Computed values

| compound | case | functional | remark | impurity segregation energy at its preferred segregation site, relative to its preferred site in bulk molybdenum (negative if bound) [eV] |
|---|---|---|---|---|
| Ti at the Σ13 (510)[001] symmetric tilt grain boundary in bcc Mo | 1.32 solute atoms per nm² | r2SCAN | this method missed its lab check | -0.11 |